Computed values

## KNaMg2Bi2 (space group P4mm), neutral Mg-on-Na antisite, 24-atom cell, from the pure elements
AM05 results
remark: doubtful: it includes the strain energy of another functional's geometry
energy of formation: 1.16 eV

## Zr2RuPd (space group P4/mmm), neutral Ru-on-Zr antisite, 32-atom cell
HSE results
average DOS within approximately ±0.4 eV of the Fermi level: 0.549 states/eV per atom

## rhombohedral ordered AlAs₀.₅Sb₀.₅ (space group R3̄m, no. 166)
BEEF-vdW results
average DOS within approximately ±0.2 eV of the Fermi level: 0.371 states/eV per atom
average Fermi velocity: 8.320 10⁵ m/s

## monoclinic Al₃Ga₃NP₃As₂ (space group Pm, no. 6)
GGA-PBEsol results
E_f: -0.39 eV per atom

## triclinic AuCoF₆ (space group P1̄, no. 2), 2D form, 1L
r²SCAN+rVV10 results
magnetic moment per atom: 0.50 μB/atom

## ScPdIn2, (001) film, about 11 Å thick (on the ordered crystal's own axes), with Al for the outermost In
GGA-PBEsol results
average DOS within approximately ±0.2 eV of the Fermi level: 0.633 states/eV per atom

## cubic TiTaW₂ (space group F4̄3m, no. 216), (110) face, 9.0 Å thick film
HSE results
average DOS within approximately ±0.2 eV of the Fermi level: 0.940 states/eV per atom

## tetragonal BPSe₄ (space group I4̄, no. 82), (100) face, 8.4 Å thick film
GGA-PBEsol results
IP: 5.40 eV

## tetragonal ordered In₀.₆Al₀.₄Sb (space group I4̄m2, no. 119), (100) face, 4.5 Å thick film
DFT-LDA results
E_vac − E_CBM: 3.99 eV

## La3PdCu3 (space group Imm2)
vdW-DF3-opt2 results
average DOS within approximately ±0.4 eV of the Fermi level: 0.835 states/eV per atom

## cubic FeSeS (space group P2₁3, no. 198), (001) face, 13.8 Å thick film
DFT-LDA results
E_vac − E_CBM: 4.66 eV

## monoclinic Ni₂AuCu₈ (space group C2/m, no. 12)
r²SCAN results
V/N: 11.8 Å³ per atom

## triclinic Ag₁₃In₂ (space group P1̄, no. 2), (110) face, 7.8 Å thick film
r²SCAN results
mean nearest-neighbor separation: 2.832 angstrom
z_max − z_min of the slab's atomic positions: 6.954 angstrom
minimum interatomic distance: 2.812 angstrom

## Cu12GaGe3 (space group Fmm2)
r²SCAN results
density: 8.843 g/cc
mean nearest-neighbor separation: 2.565 angstrom
a-axis lattice constant: 8.359 angstrom
cell parameter along the b axis: 10.45 angstrom
cell parameter along the c axis: 9.027 angstrom
average distance from Ge to its 12 nearest neighbors: 2.595 angstrom

## Zr2Pt2Ga (space group C2/c), (100) surface, 17.7 Å film
HSEsol results
electron work function: 3.94 eV

## CsCu5Se3 (space group Pmma), (100) surface, 14.9 Å film
r²SCAN results
IP: 4.19 eV

## cubic Ca₆GeO₈ (space group Fm3̄m, no. 225), neutral O self-interstitial, 30-atom simulation cell
HSE results
calculated largest spacing between adjacent energy levels near the Fermi level: 4.451 eV
calculated HOMO-LUMO energy gap ΔEHL: 4.451 eV

## alpha-Ge₃N₄, Cr dopant on a Ge site (site 2 of 2), substitution level 1/12
HISS results
calculated largest spacing between adjacent energy levels near the Fermi level: 3.553 eV
calculated HOMO-LUMO energy gap ΔEHL: 3.553 eV
total spin magnetic moment of the cell: 2 μ_B
largest on-site spin moment: 1.701 μ_B

## tetragonal ordered In₀.₈Al₀.₂As (space group I4̄, no. 82), (100) face, 19.0 Å thick film
r²SCAN results
mean nearest-neighbor separation: 2.577 angstrom
z_max − z_min of the slab's atomic positions: 17.77 angstrom
minimum interatomic distance: 2.459 angstrom

## triclinic LaAu₉Zn₃ (space group P1̄, no. 2), neutral vacant Au site (12-fold site), 26 atoms per supercell, pure elements as reference
WC results
remark: doubtful: it includes the strain energy of another functional's geometry
energy of formation: 1.36 eV

## monoclinic Ni₂Cu (space group C2/c, no. 15)
GGA-PBEsol results
average DOS within approximately ±0.2 eV of the Fermi level: 1.586 states/eV per atom
spin polarization near EF: -73.83 %
largest on-site spin moment: 0.464 μ_B

## rhombohedral MgGeSn₂O₆ (space group R3, no. 146), Ga dopant on a Sn site (site 2 of 2), substitution level 1/8
r²SCAN0 results
calculated HOMO-LUMO energy gap ΔEHL: 2.356 eV
total spin magnetic moment of the cell: 1 μ_B
largest on-site spin moment: 0.338 μ_B

## tetragonal Y₂ScZn (space group P4mm, no. 99), neutral Zn self-interstitial, 32-atom simulation cell
r²SCAN results
average DOS within approximately ±0.4 eV of the Fermi level: 1.111 states/eV per atom

## tetragonal Ca₂La₄As₃N₂ (space group I4/mmm, no. 139), neutral vacant La site, 33 atoms per supercell, pure elements as reference
r²SCAN+D3(BJ)+SOC results
remark: doubtful: it includes the strain energy of another functional's geometry
energy of formation: 2.16 eV

## Ti₂GaC MAX phase, (101̄0) face, 10.5 Å thick film
GGA-PBEsol results
electron work function: 3.81 eV

## Sc3Ir2Zn (space group P4/mmm), (110) surface, 9.0 Å film
r²SCAN+SOC results
electron work function: 3.94 eV

## V2MoSe6 (space group P-1)
rev-vdW-DF2 results
average DOS within approximately ±0.4 eV of the Fermi level: 0.462 states/eV per atom

## orthorhombic ordered Ge₀.₅Si₀.₅O₂ (space group Cmmm, no. 65), (010) face, 12.3 Å thick film
HSE results
E_vac − E_CBM: 4.55 eV

## tetragonal Sr₂MgAu (space group P4/mmm, no. 123), (110) face, 13.4 Å thick film
r²SCAN+SOC results
remark: doubtful: it includes the strain energy of another functional's geometry
γ_surf: 0.54 J m-2

## triclinic AgCuGa₂Te₃Se (space group P1, no. 1)
SevenNet-0 (machine-learned potential) results
V/N: 28.4 Å³ per atom

## monoclinic ScTl₂BiS₄ (space group P2/m, no. 10), neutral interstitial H, 32 atoms per supercell, pure elements as reference
GAM results
remark: doubtful: it includes the strain energy of another functional's geometry
energy of formation: 1.62 eV

## Nb6WPd (space group I4/mmm)
HSE results
remark: doubtful: it includes the strain energy of another functional's geometry
E_f: -0.07 eV per atom